Calculated properties

Compound, Symmetry, Method, ΔE_f [eV per atom], lab value
LiCrSe2, "Fd-3m, #227", GGA-PBE, -0.8, -
K2CaTa2O7, "I4/mmm, #139", r²SCAN, -3.0, -
CePtAu, "C2/m, #12", r2SCAN+rVV10, -0.9, -
LaAuZn, "P6_3/mmc, #194", GGA-PBE, -0.7, -
NaCo4Se4, Pmm2, r²SCAN, -0.4, -
KCd(CO3)F, "P-6c2, #188", HSE, -1.8, -
CNSCl, "P2_1, #4", r2SCAN+D4, 0.3, -
SrMoF6, "Fm-3m, #225", r²SCAN, -3.3, -
NbReO6, "P4mm, #99", r2SCAN+rVV10, -2.2, -
Rb2SnI4Cl2, "I4/mmm, #139", r²SCAN, -1.2, -
TaMnNi2, I-4m2, GGA-PBE, -0.2, -
hexagonal Li2O2, -, r2SCAN+U, -1.6, "formation enthalpy = -632.62 kJ/mol (hexagonal, 298 K)"
Ca2InGa3P4, "P3m1, #156", DFT-LDA, -0.7, -
Ta5C4S, "R-3m, #166", r2SCAN+rVV10, -0.8, -
W4NiP, P4/mcc, r²SCAN, -0.1, -
Cu2Mn3F10, P-1, r2SCAN+U, -2.5, -
V2CoB6, "P6/mmm, #191", r²SCAN, -0.5, -
C2NS2, "P2/c, #13", r2SCAN+D4, 0.3, -
Sr2MnTcO6, "I4/m, #87", r2SCAN+U, -2.5, -
SrAl2O4, "I-4, #82", r²SCAN, -3.3, SrAl2O4 (P21): formation enthalpy = -2340.5 kJ/mol (298 K)
CaPb2TeO6, "C2/c, #15", r²SCAN, -1.7, -
K2MnF6, "P-3m1, #164", r²SCAN, -3.0, -
ordered Cs0.75Na0.25Au, "I-43m, #217", r²SCAN, -0.2, -
KNaNdNbO5, P4/nmm, r²SCAN, -2.9, -
NaAuSb, "Cmcm, #63", r²SCAN, -0.4, -
zircon-type ZrSiO4, -, HSE, -3.3, "formation enthalpy = -2033.4 kJ/mol (zircon, 298 K)"
Bi7Sb, R3m, r2SCAN+D4, 0.0, -
SrMgBiSb, "Pnma, #62", r²SCAN, -0.8, -
VRh2Al2, P4mm, r²SCAN, -0.9, -
LaZnH, "P4/mmm, #123", r²SCAN, -0.4, -
Ta4Cu3Al3Si2, "Pm, #6", GGA-PBE, -0.4, -
Rb3(OH)3·2H2O, Pm, r²SCAN, -1.3, -